AlN(101̄0) with NH₂ on every surface Al and H on every surface N, one per atom, reaction N-H* + SiMe3(NMe2) → N-SiMe3* + HNMe2 (first ligand exchange), 0.93 nm² slab cell by r2SCAN+rVV10 (remark: not checked against measurements) => pre-reaction adsorption energy, negative when bound -0.60 eV, reaction energy after desorption of the gaseous product, relative to the separated reactants -0.23 eV, reaction energy excluding product desorption (separated reactants to adsorbed products) -0.64 eV, desorption energy E_des (gaseous product) 0.41 eV
α-cristobalite SiO₂(101) terminated by 4.9 non-geminal single silanol groups per nm², reaction O-SiMe3* + H2O → O-H* + SiMe3(OH) (inhibitor's displacement; following O-H* + SiMe3(NMe2) → O-SiMe3* + HNMe2; the grafted Si is bonded to one O of the surface), 1.63 nm² slab cell by rev-vdW-DF2//r2SCAN+rVV10 (remark: not checked against measurements) => pre-reaction adsorption energy, negative when bound -0.63 eV, reaction energy after desorption of the gaseous product, relative to the separated reactants 0.46 eV, reaction energy excluding product desorption (separated reactants to adsorbed products) -0.39 eV, desorption energy E_des (gaseous product) 0.85 eV